## amorphous InGaZnO4, O atom (bonded to 1 Ga and 2 Zn; 3.12 Å from the defect) at an O vacancy (charge 0; the missing O was bonded to 1 Ga and 2 Zn; nearest metals Zn at 1.6 Å, Ga at 1.7 Å, Zn at 1.8 Å, Zn at 2.7 Å and Zn at 3.3 Å)
r²SCAN results
remark: such values missed their lab check; a learned potential made the glass
¹⁷O C_Q: 4.68 MHz
asymmetry parameter of the nuclear quadrupole interaction: 0.54